Computed values

According to DFT (r2SCAN), Bi5In2O12 (C2/m) has a states at the Fermi level of 0.22 per eV per atom.
At the DFT (r2SCAN) level, Th3AlC3 (P4/mmm) shows a states at the Fermi level of 0.30 per eV per atom.
According to DFT (r2SCAN), TiV6Ga (Amm2) has a states at the Fermi level of 0.84 per eV per atom.
At the DFT (r2SCAN) level, Rb3Tl2O4 (C2/c) shows a states at the Fermi level of 0.19 per eV per atom.
According to DFT (r2SCAN), NiAlSi (R-3m) has a states at the Fermi level of 0.29 per eV per atom.
At the DFT (r2SCAN) level, Ba3Pd2In (P2_1/c) shows a states at the Fermi level of 0.73 per eV per atom.
According to DFT (r2SCAN), YRhCu (P-6m2) has a states at the Fermi level of 0.50 per eV per atom.
At the DFT (r2SCAN) level, CaCuAl (Pnma) shows a states at the Fermi level of 0.30 per eV per atom.
According to DFT (r2SCAN), Pt2Cu5Au2 (C2/m) has a states at the Fermi level of 0.37 per eV per atom.
According to DFT (r2SCAN), Ta (tantalum metal) (P6_3/mmc) has a states at the Fermi level of 0.45 per eV per atom.
At the DFT (r2SCAN) level, CrV3S6 (P-1) shows a states at the Fermi level of 0.27 per eV per atom.
According to DFT (r2SCAN), Zn3In5 (Cmmm) has a states at the Fermi level of 0.37 per eV per atom.
According to DFT (r2SCAN), CaInSn2 (P4/mmm) has a states at the Fermi level of 0.43 per eV per atom.
According to DFT (r2SCAN), Zr2IrSi2 (C2/m) has a states at the Fermi level of 0.45 per eV per atom.
According to DFT (r2SCAN), Sc3Cu4Ga7 (C2/m) has a states at the Fermi level of 0.27 per eV per atom.
At the DFT (r2SCAN) level, Sr2Rh12Ge7 (P-6) shows a states at the Fermi level of 0.49 per eV per atom.
At the DFT (r2SCAN) level, Ni9Si4B2 (I-42m) shows a states at the Fermi level of 0.33 per eV per atom.
At the DFT (r2SCAN) level, MgPd2In (Cmcm) shows a states at the Fermi level of 0.35 per eV per atom.
According to DFT (r2SCAN), Fe5NiPt2 (Pbam) has a states at the Fermi level of 0.76 per eV per atom.
According to DFT (r2SCAN), Hf4FeCo2 (R-3m) has a states at the Fermi level of 0.57 per eV per atom.
At the DFT (r2SCAN) level, Mg4GaSn2 (P1) shows a states at the Fermi level of 0.30 per eV per atom.
According to DFT (r2SCAN), La10Au3As8O10 (I4/m) has a states at the Fermi level of 0.055 per eV per atom.
According to DFT (r2SCAN), MgIn (Cm) has a states at the Fermi level of 0.40 per eV per atom.
At the r2SCAN+rVV10 level, SrBi (P6_3/mmc) shows a states at the Fermi level of 0.28 per eV per atom.
At the DFT (r2SCAN) level, Ti2MnCo9 (R3m) shows a states at the Fermi level of 0.64 per eV per atom.
At the r2SCAN+rVV10 level, RaAsF (Cmcm) shows a states at the Fermi level of 0.18 per eV per atom.
According to DFT (r2SCAN), Co2VIn (P4/mmm) has a states at the Fermi level of 0.50 per eV per atom.
At the DFT (r2SCAN) level, Mg6GaSi2 (Immm) shows a states at the Fermi level of 0.33 per eV per atom.
At the DFT (r2SCAN) level, FeNi2 (C2/m) shows a states at the Fermi level of 0.73 per eV per atom.
According to r2SCAN+rVV10, BiNiTe (P3m1) has a states at the Fermi level of 0.38 per eV per atom.
According to DFT (r2SCAN), MnFeAl2 (Pmm2) has a states at the Fermi level of 0.45 per eV per atom.
At the DFT (r2SCAN) level, CaLaCuAg (F-43m) shows a states at the Fermi level of 0.74 per eV per atom.